According to SCAN, IrPt3GeSi3 (R3) (at 4.5 GPa) has a D(E) averaged from about 0.2 eV below to about 0.2 eV above E$_F$ of 0.237 states/eV per atom.
According to DFT-PBEsol, Mn3Ga (Fm-3m) (on the lattice of Mn3Si) has a D(E) averaged from about 0.2 eV below to about 0.2 eV above E$_F$ of 1.369 states/eV per atom, a ⟨v$_F$⟩ of 1.649 10⁵ m/s, a degree of spin polarisation around E$_F$ of 34.96 % and a maximum site-projected spin moment of 1.078 Bohr magnetons. Experimentally, unstrained Mn3Ga (D0_22, I4/mmm) has an ordered moment of 3.29 μB (for Mn, 2b site, total magnitude, tilted 21 deg from c-axis, neutron diffraction).
At the SCAN level, rutile NbO2 (P42/mnm) (at 6 GPa) shows a D(E) averaged from about 0.2 eV below to about 0.2 eV above E$_F$ of 0.428 states/eV per atom.
According to rev-vdW-DF2, CdSn3S4 (P4mm) (remark: doubtful) has a D(E) averaged from about 0.2 eV below to about 0.2 eV above E$_F$ of 0.101 states/eV per atom.
According to DFT-PBE, tetragonal Nb$_4$N$_3$ (I4/mmm, tetragonal) (lattice parameters set to Mo$_4$N$_3$ values) has a D(E) averaged from about 0.2 eV below to about 0.2 eV above E$_F$ of 0.349 states/eV per atom.
At the LAK level, trigonal HfNbN$_2$ (P$\bar{3}$m1, trigonal) (lattice parameters set to HfZrN$_2$ values) (remark: doubtful) shows a D(E) averaged from about 0.2 eV below to about 0.2 eV above E$_F$ of 0.135 states/eV per atom.
According to DFT-PBE, TaWMo2P4 (Cm) (+2% biaxial strain in the (100) plane, other dimensions held) has a D(E) averaged from about 0.2 eV below to about 0.2 eV above E$_F$ of 0.546 states/eV per atom, a strain energy of 18.43 meV atom⁻¹ and an average in-plane stress (σ$_{xx}$ + σ$_{yy}$)/2 (tensile > 0) of 9.552 GPa.
According to DFT-PBEsol, orthorhombic ScSbSeTe$_2$ (Imm2, orthorhombic) has a D(E) averaged from about 0.2 eV below to about 0.2 eV above E$_F$ of 0.443 states/eV per atom.